DFT results

MoTaS2Se2 [P-6m2, No. 187], vanadium-for-molybdenum substitution, 1 in 4; rev-vdW-DF2 (remark: doubtful); density of states within about 0.4 eV of the Fermi energy: 0.511 states/eV per atom